Crystal & Space group & Case & Theory & Remark & Result \\
\hline
trigonal LaSc$_{2}$NO$_{2}$ & P$\bar{3}$m1 & (11$\bar{2}$0) face, 8.0 Å film & HSE06 & - & calculated band gap 0.0 eV \\
hexagonal SrPtGa & P$\bar{6}$m2 & (11$\bar{2}$0) face, 6.5 Å film & PBEsol & - & work function 3.3 eV \\
monoclinic Zr$_{2}$Sn$_{3}$Se$_{10}$ & C2/m & free-standing 2D crystal, 2 layers & PET-OMat-S+D3(BJ) (machine-learned potential) & - & cleavage energy 0.4 J/m² \\
Sn5S6Se4 & Cm & P substituting for Se (site 3 of 4), 1 in 8 & r2SCAN+D3(BJ) & - & substitution energy 2.0 eV \\
tetragonal TiAg$_{2}$Ga & P4/mmm & - & TM & - & net magnetic moment 0.2 μB per atom \\
monoclinic InGa$_{2}$As$_{2}$Sb & Cm & - & PET-OMat-S (machine-learned potential) & - & volume 28 Å³ per atom \\
Cr5MnSi2 & P-4m2 & neutral Si-on-Cr antisite (site 2 of 2), 32-atom cell, from the pure elements & rSCAN & doubtful: it includes the strain energy of another functional's geometry & formation energy 0.7 eV \\
monoclinic SrZrO$_{3}$ (strontium zirconate) & C2/c & (110) face, 11.1 Å film & SevenNet-l3i5 (machine-learned potential) & - & surface energy 1.3 J/m² \\
orthorhombic In$_{3}$Ga$_{3}$As$_{4}$Sb$_{2}$ & Pmm2 & P on the Sb site (next to 4 In), 1 in 4 & MS-PBEl & doubtful: it includes the strain energy of another functional's geometry & substitution energy -0.4 eV \\
hexagonal MnFe$_{2}$Co & P$\bar{6}$m2 & - & MEAM (force field) & without LO-TO splitting & highest zone-center phonon frequency 293 cm⁻¹ \\
monoclinic Ti$_{2}$Mo$_{3}$Si$_{4}$ & P2$_{1}$/c & Bi on the Si site (next to 4 Mo, 1 Si and 4 Ti), 1 in 16 & PET-OMAD-S (machine-learned potential) & - & substitution energy 3.2 eV \\
ferroelectric lithium niobate & - & Ge on the Nb site, 1 in 8 & r2SCAN+D3(BJ) & - & net spin moment of the cell 1 μB; largest spin moment on one atom 0.246 μB \\